Calculated properties

Task: estimate the a mean-field microkinetic model on optB88-vdW//rev-vdW-DF2 (worse than guessing on published processes) result for thermal ALD of Mo on Mo(321) using Mo(CO)6 and O3 (doses: 10 Pa for 2 s then 100 Pa for 10 s, with 5 s purges) (remark: this model missed its lab check; every site acts as a step edge in the model; the model has no sink for the precursor's carbon, so any that stays limits growth; saturation is unsure, as dense layers rebuild the surface; self-limited growth, with solid MoO2 favoured; the precursor alone deposits more if its residues can form a compound).
Answer: net Mo growth per cycle (100 °C) 3.1 atoms/nm²